Computed values

bare Mo(110), I atom (bonded to 3 Mo of the surface; one of 4 alike) of reacted SiI4 (split into Si (on Mo) and 4 × I (on Mo)), coverage 0.89 per nm²
functional: PBEsol ΔSCF on r²SCAN+rVV10 geometries
remark: its lab check passed, but had no case like this; other products may be lower
core-level I 3d5/2 binding energy (from the Fermi level, calibrated to one measured line): 620.12 eV

bare, unpassivated (100) MgO, I atom (bonded to Si, and to Mg of the surface; one of 2 alike) of intact adsorbed SiH2I2, coverage 0.71 per nm²
functional: HSE06 ΔSCF on r²SCAN+rVV10 geometries
remark: its lab check passed, but had no case like this
core-level I 3d5/2 binding energy (from the vacuum level of the adsorbate-free surface, calibrated to one measured line): 623.83 eV

bare (110)-oriented tungsten surface, I atom (in I3Ti; bonded to Ti, and to W of the surface) of reacted TiI4 (split into I3Ti (on W) and I (on W)), coverage 0.88 per nm²
functional: PBEsol ΔSCF on r²SCAN+rVV10 geometries
remark: its lab check passed, but had no case like this; other products may be lower
core-level I 3d5/2 binding energy (from the Fermi level, calibrated to one measured line): 619.82 eV

amorphous Si2N2O with 1.7 NH2, 3.4 OH and 3.4 NH per nm², I atom (bonded to Hf) of intact adsorbed HfI4, coverage 0.85 per nm²
functional: HSE06 ΔSCF on r²SCAN+rVV10 geometries
remark: its lab check passed, but had no case like this; one small patch, and a learned potential made the glass; the surface is metastable, as it has a lower form; a bond of the surface opens
core-level I 3d5/2 binding energy (from the vacuum level of the adsorbate-free surface, calibrated to one measured line): 623.10 eV

bare (0001)-oriented cobalt surface, I atom (bonded to C, and to 2 Co of the surface) of intact adsorbed EtI, coverage 1.19 per nm²
functional: r²SCAN ΔSCF on r²SCAN+rVV10 geometries
remark: its lab check passed, but had no case like this; at best metastable, as a reacted form is lower
core-level I 3d5/2 binding energy (from the Fermi level, calibrated to one measured line): 620.62 eV

CoSi2(111) (bare, Si-Co-Si termination), I atom (bonded to Ti, and to Co and Si of the surface; one of 2 alike) of intact adsorbed TiI4, coverage 0.91 per nm²
functional: RPBE ΔSCF on r²SCAN+rVV10 geometries
remark: its lab check passed, but had no case like this; partly dissociated, with a bond stretched by over 18%; at best metastable, as a reacted form is lower
core-level I 3d5/2 binding energy (from the Fermi level, calibrated to one measured line): 619.77 eV

β-Si3N4(0001) surface with 6.0 NH2 and 6.0 NH groups per nm², I atom (in I3Si; bonded to Si; one of 3 alike) of the adsorbed product of the step N-H* + SiI4 → N-SiI3* + HI, coverage 0.67 per nm²
functional: HSE06 ΔSCF on r²SCAN+rVV10 geometries
remark: its lab check passed, but had no case like this; the product may have lower forms
core-level I 3d5/2 binding energy (from the vacuum level of the adsorbate-free surface, calibrated to one measured line): 624.61 eV

bare, unpassivated (10-10) GaN, I atom (in H2ISi; bonded to Si, and to Ga of the surface) of reacted SiH2I2 (split into H2ISi (on Ga and N) and I (on Ga)), coverage 1.01 per nm²
functional: PBEsol ΔSCF on r²SCAN+rVV10 geometries
remark: its lab check passed, but had no case like this; other products may be lower
core-level I 3d5/2 binding energy (from the vacuum level of the adsorbate-free surface, calibrated to one measured line): 625.52 eV

OH-terminated m-ZrO2(-111) (4.5 bridging OH nm⁻²), I atom (bonded to Si, and to Zr of the surface; accepting 2 H bonds from O) of intact adsorbed SiH2I2, coverage 0.75 per nm²
functional: r²SCAN ΔSCF on r²SCAN+rVV10 geometries
remark: its lab check passed, but had no case like this; at best metastable, as a reacted form is lower; a bond of the surface opens
core-level I 3d5/2 binding energy (from the vacuum level of the adsorbate-free surface, calibrated to one measured line): 623.59 eV